First-principles data

formula; symmetry; case; method; remark; result
HfZrO4; Pc; S on O's site, on the O site with 2 Hf + 2 Zr neighbours at a mean 2.19 Å, net spin 0 μB at charge +6 and 1 μB at charge +5; r²SCAN; "it has rearranged away from the named sites; one charge is never the lowest (negative U); an unsure charge correction; a lower structure may be missing; such values missed their lab check"; "reorganization energy in charge state +6, from the optimized geometry of charge state +5 2.19 eV; Huang–Rhys factor S for relaxation in charge state +6 from the geometry of charge state +5 38; effective phonon energy ħΩ in charge state +6, along the +6/+5 configuration coordinate 55 meV; reorganization energy in charge state +5, from the optimized geometry of charge state +6 1.47 eV; Huang–Rhys factor S for relaxation in charge state +5 from the geometry of charge state +6 45; effective phonon energy ħΩ in charge state +5, along the +6/+5 configuration coordinate 28 meV"
rutile TiO2; P4_2/mnm; technetium atom occupying a titanium lattice site (Tc_Ti), spin state with total moment 3 μB for defect charge -2 and 4 μB for defect charge -3; HSE; "depends on the cell's size; from an extrapolated curve; such values missed their lab check"; "reorganization energy in charge state -2, from the optimized geometry of charge state -3 0.86 eV; Huang–Rhys factor S for relaxation in charge state -2 from the geometry of charge state -3 20"